{"compound": "monoclinic Sc2Cd3SnO8", "space_group": "Cm, No. 8", "system": "ε = +3% along [001], all other strain components zero", "method": "r2SCAN", "effective mass of electrons [m_e]": 0.32}
{"compound": "orthorhombic Pb2SnGeS6", "space_group": "Amm2, No. 38", "method": "PBEsol", "effective mass of electrons [m_e]": 0.21}
{"compound": "tetragonal MgO", "space_group": "P4_2/mnm, No. 136", "system": "uniaxially strained by -1% along [001]", "method": "PBEsol", "effective mass of electrons [m_e]": 0.35}
{"compound": "Pb2HfTiO6", "space_group": "Amm2", "method": "r2SCAN", "remark": "doubtful", "effective mass of electrons [m_e]": 1.24}
{"compound": "HfZr3O8", "space_group": "P-4m2", "system": "+3.6% uniaxial strain along [001]", "method": "PBEsol", "effective mass of electrons [m_e]": 0.94}
{"compound": "tetragonal ordered ZnS0.5Se0.5", "space_group": "P-4m2, No. 115", "method": "PBEsol", "effective mass of electrons [m_e]": 0.13}
{"compound": "tetragonal Ba2ZrPbO6", "space_group": "P4/mmm, No. 123", "method": "r2SCAN", "effective mass of electrons [m_e]": 0.22}
{"compound": "monoclinic Ga3AlAs3Sb", "space_group": "Cm, No. 8", "system": "uniaxially strained by -0.8% along [001]", "method": "r2SCAN", "effective mass of electrons [m_e]": 0.08}
{"compound": "tetragonal SrAl2ZrO6", "space_group": "P4/mmm, No. 123", "method": "PW91", "effective mass of electrons [m_e]": 0.62}
{"compound": "monoclinic GeSiN2O", "space_group": "Cc, No. 9", "system": "ε = +2% along [010], all other strain components zero", "method": "PBEsol", "effective mass of electrons [m_e]": 0.42}
{"compound": "monoclinic TaNb2AsO10", "space_group": "Pm, No. 6", "system": "pressurized to 12 GPa", "method": "r2SCAN", "effective mass of electrons [m_e]": 0.71}
{"compound": "orthorhombic PbZrO3", "space_group": "Amm2, No. 38", "system": "uniaxially strained by -1% along [010]", "method": "r2SCAN", "effective mass of electrons [m_e]": 0.36}
{"compound": "orthorhombic BaSrTi2O6", "space_group": "Amm2, No. 38", "method": "PBE", "effective mass of electrons [m_e]": 0.76}
{"compound": "defect chalcopyrite HgGa2Se4", "system": "biaxial ε∥ = -3%, (110) plane", "method": "PBE+D3(BJ)", "effective mass of electrons [m_e]": 0.11}
{"compound": "trigonal W2SSeTe2", "space_group": "P3m1, No. 156", "system": "biaxial ε∥ = -3%, (0001) plane", "method": "rev-vdW-DF2", "effective mass of electrons [m_e]": 0.48}
{"compound": "Sc2In2GaN5", "space_group": "R3m", "system": "+3% uniaxial strain along [0001], other dimensions held", "method": "PBEsol", "effective mass of electrons [m_e]": 0.33}
{"compound": "hexagonal Gd2O3", "space_group": "P-3m1, No. 164", "method": "PBEsol", "remark": "doubtful", "effective mass of electrons [m_e]": 3.14}
{"compound": "rhombohedral Li2TaNbO6", "space_group": "R-3, No. 148", "system": "uniaxially strained by +2% along [1-100]", "method": "PW91", "remark": "doubtful", "effective mass of electrons [m_e]": 0.60}
{"compound": "rhombohedral Zr3Si3N8", "space_group": "R3, No. 146", "system": "biaxial ε∥ = -4.5%, (0001) plane", "method": "PBE", "effective mass of electrons [m_e]": 1.50}
{"compound": "HfZrO4", "space_group": "R-3m", "system": "at 6 GPa", "method": "r2SCAN", "effective mass of electrons [m_e]": 0.92}
{"compound": "cubic perovskite BaZrO3", "system": "biaxial ε∥ = -3%, (001) plane", "method": "r2SCAN", "effective mass of electrons [m_e]": 0.50}
{"compound": "rhombohedral Na2BiSbO6", "space_group": "R3, No. 146", "method": "r2SCAN", "effective mass of electrons [m_e]": 0.45}
{"compound": "monoclinic Cd3Ga2SnO8", "space_group": "Cm, No. 8", "system": "biaxial ε∥ = +2.4%, (001) plane", "method": "LDA", "effective mass of electrons [m_e]": 0.15}
{"compound": "monoclinic ordered MgTe0.75S0.25", "space_group": "Cm, No. 8", "method": "r2SCAN", "effective mass of electrons [m_e]": 0.29}